{"formula": "Pb₂In₂O₅", "sg": "#71", "xc": "TPSS", "remark": "doubtful: it includes the strain energy of another functional's geometry", "formation enthalpy [eV per atom]": -0.92}
{"formula": "Y₃Hg₄Al₂", "sg": "#12", "case": "on the lattice of Y3Zn4Al2", "xc": "MS0", "density of states N(E) averaged over approximately E_F ± 0.2 eV [states/eV per atom]": 0.441}